DFT results

A (11-20) slab of Pt2Zn4AlSi (P-6m2) (4.2 Å film) was studied in BLYP, where its density of states within about 0.2 eV of the Fermi level equals 0.418 states/eV per atom. Within PBEsol+SOC, a (110) slab of WMnFeAl (F-43m) (4.1 Å film) is found to have a density of states within about 0.2 eV of the Fermi level of 1.143 states/eV per atom, a largest spin moment on one atom of 1.732 μB and a largest orbital moment on one atom, in size of 0.042 μB.